Computed values

At the transition-state theory on optB88-vdW//r2SCAN+rVV10 level, the reaction HfI4 → HfI3* + I* at a full inhibitor layer of aniline (bound by aniline → C6H6N* + ½ H2; 2.7 per nm²), less one molecule per cell, on bare W(110) (1.48 nm² cell, gas at 10 Pa) (remark: not checked against measurements; other bonds change too; with estimated vibrations) shows a log10 of the reverse rate constant in s⁻¹ at 250 °C of -0.2.

According to transition-state theory on rev-vdW-DF2//r2SCAN+rVV10, the reaction HfCp2Me2 → C12H15Hf* + H* (by C-H scission; HfCp2Me2 = bis(cyclopentadienyl)dimethylhafnium) at a full inhibitor layer of (dimethylamino)trimethylsilane (bound by SiMe3(NMe2) → SiC5H14N* + ½ H2; 1.9 per nm²), less one molecule per cell, on bare ruthenium(0001) (cell footprint 1.57 nm², gas pressure set to 10 Pa) (remark: not checked against measurements; an unconfirmed saddle; no path to this product was searched; the inhibitors move aside, over an unknown barrier; with estimated vibrations) has a log10 of the reverse rate constant in s⁻¹ at 250 °C of 2.2.

According to transition-state theory on optB88-vdW//r2SCAN+rVV10, the reaction SiH3Cl → SiH3* + Cl* on OH-terminated amorphous HfO₂ (6.7 OH nm⁻²) (cell footprint 1.19 nm², gas pressure set to 10 Pa) (remark: r2SCAN+rVV10 missed its lab check on sticking probabilities; a lower path may exist; an adduct forms first, over the path's highest saddle; one patch of a glass that a learned potential made; other bonds change too) has a log10 of the reverse rate constant in s⁻¹ at 250 °C of 4.8.

At the transition-state theory on r2SCAN+rVV10 level, the reaction [C3H7O]* + MoO2Cl2 → Cl* + [C3H7O]MoO2Cl at a full inhibitor layer of isopropanol (bound by iPrOH → C3H7O* + ½ H2; 5.0 per nm²), less one molecule per cell, on bare TiN(100) surface (cell footprint 1.78 nm², gas pressure set to 10 Pa) (remark: not checked against measurements; in the adsorbed product the ligand only bridges to the surface; with estimated vibrations) shows a log10 of the reverse rate constant in s⁻¹ at 400 °C of 12.7, an Ea,des of the gaseous product at 400 °C (Arrhenius) of 1.28 eV, a log10(ν_des / s⁻¹) of the gaseous product at 400 °C of 20.5 and a log10 of the rate coefficient for desorption of the gaseous product in s⁻¹ at 400 °C of 10.9.

According to transition-state theory on rev-vdW-DF2//r2SCAN+rVV10, the reaction C5H13O3Si* + H2 → C5H14O3Si + H* at a full inhibitor layer of trimethoxy(propyl)silane (bound by Si(nPr)(OMe)3 + H* → SiC5H13O2* + CH4O; 2.0 per nm²) on amorphous WO3 with 4.1 OH per nm² (a model of tungsten's native oxide) (1.46 nm² cell, gas at 10 Pa) (remark: r2SCAN+rVV10 missed its lab check on layers' densities and losses; one patch of a glass that a learned potential made; the reference surface relaxed to a lower form) has a log10 of the reverse rate constant in s⁻¹ at 250 °C of 8.8 and a log10 of the reactive sticking probability at 250 °C of -22.3.

At the transition-state theory on ωB97M-V//r2SCAN+rVV10 level, the reaction APTES → SiC9H23NO3* (in which the surface's N-Si bond parts; APTES = (3-aminopropyl)triethoxysilane) on a-Si₃N₄ surface bearing 4.3 NH₂ groups and 4.3 NH groups per nm² (cell footprint 1.16 nm², gas pressure set to 10 Pa) (remark: r2SCAN+rVV10 missed its lab check on sticking probabilities; its edge-sharing tetrahedra may be unusually reactive; one patch of a glass that a learned potential made; other bonds change too; the slab has a lower form) shows a log10 of the reverse rate constant in s⁻¹ at 250 °C of -2.4.

According to transition-state theory on rev-vdW-DF2//r2SCAN+rVV10, the reaction Mo(PhEt)2 → C16H19Mo* + H* (by C-H scission; Mo(PhEt)2 = bis(ethylbenzene)molybdenum) on clean (001) surface of C54-type TiSi₂ (cell footprint 1.57 nm², gas pressure set to 10 Pa) (remark: this method missed its lab check on sticking probabilities; a higher saddle may lie on the way; crowded by its periodic images; the slab has a lower form) has a log10 of the reverse rate constant in s⁻¹ at 250 °C of 7.6.

According to transition-state theory on HSE06-D3(BJ)//r2SCAN+rVV10, the reaction O-H* + MoF6 → O-MoF5* + HF on Si₀.₅Ge₀.₅(100) with OH on the Si end and H on the Ge end of each dimer, placed on alternate sides of the row (cell footprint 1.22 nm², gas pressure set to 10 Pa) (remark: r2SCAN+rVV10 missed its lab check on sticking probabilities; its electronic state is in doubt; one random arrangement of the alloy) has a log10 of the reverse rate constant in s⁻¹ at 250 °C of 4.8.

According to transition-state theory on r2SCAN+rVV10, the reaction C4H10O3P* → C4H10O2P* + O* at a full inhibitor layer of butylphosphonic acid (bound by BuPO3H2 → PC4H10O3* + ½ H2; 5.4 per nm²) on bare Cu(111) (1.48 nm² cell) (remark: this method missed its lab check on layers' densities and losses; other bonds change too; the products may lie far above their lowest places; with estimated vibrations) has a log10 of the reverse rate constant in s⁻¹ at 250 °C of 10.1.

According to transition-state theory on optB88-vdW//r2SCAN+rVV10, the reaction Mo(CO)6 → Mo(CO)5* + CO* at a full inhibitor layer of N,N-dimethylaniline (bound by PhNMe2 → C8H10N* + ½ H2; 2.0 per nm²) on bare molybdenum(110) (cell footprint 1.54 nm², gas pressure set to 10 Pa) (remark: not checked against measurements; from a constrained structure, not a true saddle; other bonds change too; with estimated vibrations) has a log10 of the reverse rate constant in s⁻¹ at 250 °C of -6.9.

According to transition-state theory on rev-vdW-DF2//r2SCAN+rVV10, the reaction Hf(NMe2)4 → C8H23HfN4* + H* (by C-H scission; Hf(NMe2)4 = tetrakis(dimethylamido)hafnium) at a full inhibitor layer of butanethiol (bound by BuSH → C4H9S* + H*; 3.6 per nm²) on bare CoSi₂(111) with the surface stacking sequence Si/Co/Si (cell footprint 1.10 nm², gas pressure set to 10 Pa) (remark: not checked against measurements; a product has no bond to the surface, and might desorb; from a constrained structure, not a true saddle; with estimated vibrations) has a log10 of the reverse rate constant in s⁻¹ at 250 °C of 8.2.

According to transition-state theory on optB88-vdW//r2SCAN+rVV10, the reaction RuCp2 → C10H9Ru* + H* (by C-H scission; RuCp2 = bis(cyclopentadienyl)ruthenium) on unpassivated (010)-oriented NiSi (Pnma axes, with b the smallest lattice constant) (cell footprint 1.13 nm², gas pressure set to 10 Pa) (remark: r2SCAN+rVV10 missed its lab check on sticking probabilities; a higher saddle may lie on the way; crowded by its periodic images; the slab has a lower form; with estimated vibrations) has a log10 of the reverse rate constant in s⁻¹ at 250 °C of 4.9 and a log10 of the reactive sticking probability at 250 °C of 0.0.